DFT results

| Compound | Space group | Method | Result |
|---|---|---|---|
| La2RhCu | P2_1/m | r2SCAN meta-GGA | bulk modulus 62 GPa |
| PuZnPO | R-3m | r2SCAN meta-GGA | absolute local spin moment on Pu including SOC 4.15 μB |